First-principles data

r2SCAN on geometries relaxed in each spin predicts that gaseous Ti(C8H9)(C7H7) (C8H9 has SMILES C=CCc1ccc[cH-]1, C7H7 has SMILES C1=CC=C[CH-]C=C1) (from the crystal with space group P21/c, 4 formula units per primitive cell, hypothetical packing copied from the Zr analogue, an ordered model of a disordered crystal) has an energy of the S = 1 state relative to the S = 0 state of 101 kJ/mol. r2SCAN on an unrelaxed geometry taken from a crystal predicts that gaseous Mo2(O2CCF3)4 (from the crystal with space group P-1, 1 formula unit per primitive cell) has an energy of the S = 1 state relative to the S = 0 state of 118 kJ/mol, an energy of the S = 2 state relative to the S = 0 state of 420 kJ/mol and an energy of the S = 3 state relative to the S = 0 state of 699 kJ/mol. r2SCAN on an unrelaxed geometry taken from a crystal predicts that gaseous W(iPr-amd)(C5Me5)(CO)2 (from the crystal with space group P212121, 4 formula units per primitive cell) has an energy of the S = 1 state relative to the S = 0 state of 182 kJ/mol. r2SCAN on an unrelaxed geometry taken from a crystal predicts that gaseous Ni(C7H14NS2)2 (C7H14NS2 has SMILES CCCCN(CC)C(=S)[S-]) (from the crystal with space group P21/c, 2 formula units per primitive cell) has an energy of the S = 1 state relative to the S = 0 state of 98 kJ/mol.